At the r²SCAN level, an O vacancy plus H close to the interface between Al$_{2}$O$_{3}$ and the cation-terminated (001) face of In$_{0.5}$Ga$_{0.5}$As (0.1 Å into the In0.5Ga0.5As from interface 1, the upper cation-terminated (001) face of In0.5Ga0.5As against Al2O3) (remark: one site in one model; one charge is only metastable; the passivant doesn't stay bonded at the defect; the same calculation in HSE06 missed its lab check) shows a transition level above valence band of In0.5Ga0.5As (+1/0) of 1.01 eV, a transition level above valence band of In0.5Ga0.5As (+1/-1) of 0.90 eV and a transition level above valence band of In0.5Ga0.5As (0/-1) of 0.79 eV.